Calculated properties

According to HSE06 on r2SCAN geometries, an In atom (bonded to 5 O at 2.03 to 2.20 Å) (the higher in coupling of 2 such) in a-InGaZnO₄ (cooling rate 270 K/ps) (pristine, quenched model 3) (remark: such values missed their lab check, which had only other elements; a learned potential made the glass) has a ¹¹⁵In quadrupolar coupling constant C_Q of 233 MHz.